First-principles data

Nb2Mo5 (space group I4/mmm) by SevenNet-l3i5 (machine-learned potential) => formation enthalpy -0.10 eV per atom